Computed values

We ran r2SCAN on H_i in a-In-Ga-Zn-O (In:Ga:Zn = 2:1:3) (EF at CBM, ½H2 as reference state, 162-atom structure no. 6) (remark: a learned potential made the glass; the activation energy is too high, to judge by measurements) and found that its lowest formation energy plus long-range migration barrier (charge +1) is -0.09 eV.
We ran r²SCAN+rVV10 on calcium-doped ZrO2 in the polar Pca2_1 phase, Ca on 3.12% of cation sites with compensating V_O on 1.56% of O sites ((111) film, +2% biaxial strain, Zr31CaO63 SQS cell, homogeneous polarization switching via Pbcm with O crossing the cation planes) and found that its volume per cation site (at the transition state) is 34.26 Å³ and its calculated band gap (at the transition state) is 3.86 eV.
When a Rh interstitial in 4H-SiC [P63mc] (μ_tot(q = 0) = 1 μB, μ_tot(q = -1) = 0 μB) is calculated with r2SCAN (remark: such values missed their lab check), the emission width at 0 K (electron capture at charge 0) is 0.27 eV.
We ran r2SCAN on a hydroxyl's O at interstitial H (charge +1) in a-Ga-Zn-O (cation ratio Ga:Zn = 5:1) (remark: such values missed their lab check; a learned potential made the glass; some sites include a lasting rearrangement of the glass) and found that its size of the quadrupole coupling C_Q of ¹⁷O (mean over 8 sites) is 6.09 MHz, its size of the quadrupole coupling C_Q of ¹⁷O (lowest of 8 sites) is 4.22 MHz, its size of the quadrupole coupling C_Q of ¹⁷O (highest of 8 sites) is 7.90 MHz and its scatter (1σ) of the size of the quadrupole coupling C_Q of ¹⁷O (over 8 sites) is 1.13 MHz.
When few-layer WS2 (N = 3) in the AbA CaC AbA configuration (anions in capital letters, lowest plane first, field D/ε0 applied along the stacking axis, positive bottom to top, atoms not allowed to move, steps give the vacuum over the slab relative to that under it, omitting the drop the field alone would produce) is calculated with LDA (remark: not checked against measurements), the electrostatic potential step at -2 V/nm is -3105.2 mV, the electrostatic potential step at -1 V/nm is -1552.5 mV, the electrostatic potential step at -0.4 V/nm is -621.0 mV, the electrostatic potential step at 0 V/nm is 0.0 mV, the electrostatic potential step at 0.4 V/nm is 621.0 mV and the electrostatic potential step at 1 V/nm is 1552.5 mV.
We ran scalar-relativistic MP2 on an isolated C⁰–Ne⁰ atom pair (state: lowest found, energy reference: free atoms) (remark: not checked against measurements) and found that its interaction energy (0.7 Å apart) is 54.08 eV, its interaction energy (0.8 Å apart) is 31.14 eV, its interaction energy (0.9 Å apart) is 18.62 eV, its interaction energy (1 Å apart) is 11.64 eV, its interaction energy (1.1 Å apart) is 7.630 eV and its interaction energy (1.2 Å apart) is 5.218 eV.
We ran r2SCAN on missing O atom near the interface of amorphous SiO2 with amorphous InGaZnO4, atomistic model 2 (d = 5.5 Å from interface 2 into a-InGaZnO4, first shell 3 Ga / 1 In) (remark: one site in one model; one charge is only metastable; the glass itself may hold the carrier; not converged with the cell's size; the same calculation in HSE06 missed its lab check) and found that its transition level above valence band of amorphous InGaZnO4 (+1/0) is 2.03 eV.
When the etch step (*Si)SiCl3 → *SiCl + SiCl2(g) (SiCl2 leaving; once the site has reacted with 2 Cl2; Ge in place of one of the site's Si neighbours) on (2×1) Si(100) with Cl on every dimer atom, one each (cell area 1.18 nm²) is calculated with r²SCAN+rVV10 (remark: includes the strain of a crowded layer), the zero-point correction to the activation barrier is -0.03 eV and the zero-point correction to the reaction energy (to the separated products) is -0.07 eV.